Formula	Symmetry	System	Method	Ionization energy [eV]
(010) CdMgO2 surface	Pmmn, #59	6.7 Å thin film	MS0	5.0